Simulation summary

a-InGaZnO4 at a low density of 4.75 g/cm³, O atom (neighbours Ga at 1.86 Å (which has 4 O), Zn at 2.04 Å (4 O), Zn at 2.12 Å (4 O), In at 2.34 Å (6 O)), quenched, defect-free, sample ID 8 | r2SCAN ΔSCF (remark: not checked against measurements; a learned potential made the glass) | O 1s chemical shift in binding energy, referenced to the average of all O sites in the defect-free film -0.22 eV